First-principles data

Al4 O7 Sr1 (space group C2/c), As<sub>O</sub> (site 1 of 4), 1-in-28 replacement by r²SCAN → ΔE<sub>sub</sub> 7.85 eV
Ga3 In4 P7 (space group R3m), As<sub>P</sub> (site 7 of 7), 1-in-21 replacement by LDA (remark: doubtful: it includes the strain energy of another functional's geometry) → ΔE<sub>sub</sub> 0.09 eV
Ag1 Mg1 Zn2 (space group I4/mmm), Au<sub>Zn</sub>, 1-in-16 replacement by SOGGA (remark: doubtful: it includes the strain energy of another functional's geometry) → ΔE<sub>sub</sub> -0.86 eV
ramsdellite TiO<sub>2</sub>, Li<sub>Ti</sub>, 1-in-8 replacement by GGA-PBEsol → ΔE<sub>sub</sub> 9.60 eV
InGaZnO4 (space group R3m), Li substituting for Ga, 1 in 7 by HSE → ΔE<sub>sub</sub> 4.96 eV
Ag3 Y4 Zn1 (space group P4/mmm), Sn<sub>Zn</sub>, 1-in-4 replacement by GGA-PBEsol (remark: doubtful) → ΔE<sub>sub</sub> -0.81 eV
Co1 Cu5 Y6 (space group C2/m), Ni<sub>Cu</sub> (site 2 of 3), 1-in-10 replacement by GGA-PBEsol → ΔE<sub>sub</sub> -0.25 eV
beta-B<sub>3</sub>Si, Pt<sub>B</sub> (site 2 of 4), 1-in-24 replacement by MACE-MPA-0 (machine-learned potential) → ΔE<sub>sub</sub> 1.93 eV
Rh1 Ta5 (space group P4/mmm), Sn<sub>Ta</sub> (site 2 of 3), 1-in-20 replacement by HSE → ΔE<sub>sub</sub> -0.27 eV
Al4 Ir1 Si2 Y1 (space group P4/mmm), Ge<sub>Al</sub>, 1-in-16 replacement by OFR2 (remark: doubtful: it includes the strain energy of another functional's geometry) → ΔE<sub>sub</sub> 0.98 eV
orthorhombic LaGaO3 (space group Pnma), Eu substituting for La, 1 in 8 by MACE-MPA-0+D3(BJ) (machine-learned potential) → ΔE<sub>sub</sub> 1.71 eV
ordered Sn<sub>0.5</sub>Ge<sub>0.25</sub>Si<sub>0.25</sub> (space group P-6m2), Sb<sub>Si</sub>, 1-in-8 replacement by BEEF-vdW (remark: doubtful: it includes the strain energy of another functional's geometry) → ΔE<sub>sub</sub> 0.24 eV
WMoS3Se, Sb substituting for Se in a sheet, 1 in 6 by r2SCAN+rVV10+SOC → ΔE<sub>sub</sub> 2.24 eV
Au3 O4 (space group P2<sub>1</sub>/c), Ag<sub>Au</sub> (site 2 of 2), 1-in-12 replacement by GGA-PBEsol → ΔE<sub>sub</sub> -0.56 eV
Bi1 Cu2 La5 (space group I4/mcm), Sb<sub>Bi</sub>, 1-in-4 replacement by r²SCAN → ΔE<sub>sub</sub> -0.48 eV
Fe3 Ni3 Pd1 Pt1 (space group P4mm), Cu<sub>Pd</sub>, 1-in-4 replacement by GGA-PBEsol → ΔE<sub>sub</sub> 0.32 eV